Crystal	Symmetry	Functional	Net magnetic moment [μB/atom]
LiYNi2P2	P-3m1	DFT (PBE)	0.0
BaGa2	Imma	r2SCAN meta-GGA	0.0
Mg2In3Br11	R-3m	r2SCAN meta-GGA	0.0
TlYCl4	P2/c	r2SCAN+rVV10	0.0
BaAl2SiO6	P1	r2SCAN meta-GGA	0.0
Th2OsTe	P63/mmc	DFT (PBE)	0.0
Cs2BiInCl6	Fm-3m	r2SCAN+rVV10	0.0
ScMgGa	P-62m	r2SCAN meta-GGA	0.0
Tl2RhF6	I4/mmm	r2SCAN meta-GGA	0.0
PbTeS11	P1	DFT (PBE)	0.0
NaAu5	P6/mmm	r2SCAN meta-GGA	0.0
strontium titanate	R-3	r2SCANh	0.0
FeZrI4Br2	C2/m	r2SCAN+U	0.0
NaMnH3	P4/mmm	r2SCANh	0.0
BeCN2	P42/mmc	r2SCAN meta-GGA	0.0
ScZrAs2	P4/mmm	r2SCAN meta-GGA	0.0